DFT results

- YPtSn (space group F-43m): MACE-MPA-0 (machine-learned potential) bulk modulus B 62 GPa
- LiHf₂N₃ (space group No. 164): BEEF-vdW bulk modulus B 143 GPa
- NbCr₃Al₂C₂ (space group No. 156): DFT-HSE06 bulk modulus B 206 GPa
- NbMo (space group No. 12): PET-OMAD-S (machine-learned potential) bulk modulus B 201 GPa